Simulation summary

amorphous Si3N4 with 4.3 NH2 and 4.3 NH per nm², reaction [C6H5S]* + Ru(tmm)(CO)3 → [C6H5S]Ru(tmm)(CO)2* + CO (Ru(tmm)(CO)3 = tricarbonyl(trimethylenemethane)ruthenium) at a full inhibitor layer of benzenethiol (bound by PhSH + NH2* → C6H5S* + NH3; 3.4 per nm²), 1.16 nm² cell by r²SCAN+rVV10 (remark: an unconfirmed saddle; one patch of a glass that a learned potential made; the slab has a lower form) => reacting Ru-S distance at the transition state 3.03 Å, reacting Ru-C distance at the transition state 2.75 Å